Formula, Space group, Case, Functional, Calculated electronic band gap [eV]
Rh3TiSc2, P4/mmm, -, r2SCAN-L, 0.00
ZrPd2Al5, I4/mmm, "(100) surface, 10.2 Å film", PBEsol, 0.00